When triclinic BaCs₇SiAs₇S₁₆ (space group P1) is calculated with r2SCAN+rVV10, the bulk modulus is 18 GPa.

We ran r²SCAN on trigonal Cu₆NiCo₈ (space group P3̄m1) and found that its bulk modulus is 192 GPa.

When hexagonal Al₃LaC₃ (space group P6₃/mmc) is calculated with r2SCAN+rVV10, the bulk modulus is 152 GPa.

We ran r²SCAN on tetragonal PbCo₄Th (space group I4̄m2) and found that its bulk modulus is 113 GPa.